Simulation summary

Crystal & Case & Functional & Remark & Bader charge on O in the ground state [e] & Q$_{Bader}$ of O (final state, incl. core-hole charge) [e] \\
\hline
hydroxylated m-HfO$_2$(001) at a bridging OH coverage of 7.6 nm⁻² & surface O atom (bonded to 2 Hf, and to Hf of the adsorbate; 0.7 Å below the adsorbate-free surface's top heavy atom) beside the adsorbed product of the step O-H* + HfCl4 → O-HfCl3* + HCl, coverage 0.95 per nm² & r2SCAN on r2SCAN+rVV10 geometries & the product may have lower forms & -1.32 & -0.80 \\
α-cristobalite SiO2(101) with 4.9 single silanols per nm² & surface O atom (bonded to Si, and to Hf of the adsorbate; 0.2 Å below the adsorbate-free surface's top heavy atom) beside the adsorbed product of the step O-Hf(C5H5)(NMe2)2* + O3 → O-Hf(C5H5)(NMe2)(NMeCH2-OOOH)* (earlier: HfCp(NMe2)3 binds at O-H and loses NMe2 as HNMe2), coverage 0.61 per nm² & r2SCAN on r2SCAN+rVV10 geometries & the product may have lower forms & -1.47 & -0.84 \\